When the gas-phase dissociation Rh(CO)(NO)⁻ → Rh(CO)⁻ + NO is calculated with ωB97M-V//ωB97X-D3(BJ) (remark: not checked against measurements; the double hybrid and the other functionals disagree; spin-contaminated), the dissociation energy at 0 K is 2.06 eV.